Simulation summary

At the HISS level, Al$_7$Cu$_2$ in P-31m, #162 (remark: doubtful) shows a density of states within about 0.2 eV of the Fermi level of 0.250 states/eV per atom.
At the r2SCAN level, ordered Ba$_{0.5}$Ca$_{0.5}$Sr$_2$InO in I4/mmm, #139 (+3.38% shear strain between [001] and [100]) shows a density of states within about 0.2 eV of the Fermi level of 0.729 states/eV per atom, an energy relative to the unstrained cell of 3.572 meV/atom and a shear stress of 1.201 GPa.
At the r2SCAN level, InS in Pnnm (-0.5% biaxial strain in the (100) plane) shows a lowest optical phonon at the zone centre (negative if imaginary) of 40.56 cm⁻¹, a mean electronic relative permittivity of 7.754 and a long-wavelength refractive index (mean over directions) of 2.785.
At the PBEsol+D3(BJ) level, GaAlBaB$_2$O$_7$ in R3, #146 shows a volume of 15.1 Å³/atom.